Simulation summary

rev-vdW-DF2 predicts that the SnSSe-on-GaSe heterobilayer in the AbbA CbA stacking, SnSSe planes Se-Sn-S bottom to top (stacking order: bottom → top, anions: uppercase, in-plane lattices: strained to match) (remark: not checked against measurements; sensitive to the choice of valence shells) has a stacking energy relative to AbbA BaC of -4.16 meV per unit cell and an interlayer distance between facing atomic planes of 3.114 Å.